DFT results

With DFT-HSE06, we obtain for V_O migration along the (100) twin boundary of monoclinic ZrO₂ (q = 0) (remark: the same calculation in r2SCAN missed its lab check; a carrier is delocalized, so it depends on the cell's size; not relaxed in its magnetic state) a lowest-direction migration energy relative to bulk of -0.15 eV and a migration barrier in the easiest direction minus the bulk's, plus the segregation energy of -0.12 eV.
Calculations on diffusion of the interstitial B along the Σ5 (210)[001] symmetric tilt grain boundary in fluorite NiSi2 with RPBE (remark: not checked against measurements; a path might leave an antisite behind; some host atoms leave their sites in the lowest form) yield a lowest-direction migration energy relative to bulk of 1.32 eV and a migration barrier in the easiest direction minus the bulk's, plus the segregation energy of -1.63 eV.
With RPBE, we obtain for diffusion of the pair of substitutional Ti and a vacancy on Rh sites along the Σ5 (310)[001] symmetric tilt grain boundary in CsCl-type RhAl (remark: not checked against measurements; a path might leave an antisite behind; may depend on the cell's width; not relaxed in its magnetic state) a lowest-direction migration energy relative to bulk of -2.09 eV and a migration barrier in the easiest direction minus the bulk's, plus the segregation energy of -3.62 eV.
Calculations on diffusion of the interstitial Cu along the (10-12) twin boundary in WC-type TaN with DFT-r2SCAN (remark: not checked against measurements; a path might leave an antisite behind) yield a lowest-direction migration energy relative to bulk of -3.81 eV and a migration barrier in the easiest direction minus the bulk's, plus the segregation energy of -9.02 eV.
With DFT-r2SCAN, we obtain for diffusion of the pair of substitutional P and a vacancy on Ni sites along the (011) twin boundary in MnP-type NiSi (remark: not checked against measurements; a path might leave an antisite behind; the defect's lowest form includes an antisite, and might come apart) a lowest-direction migration energy relative to bulk of -0.27 eV and a migration barrier in the easiest direction minus the bulk's, plus the segregation energy of -0.88 eV.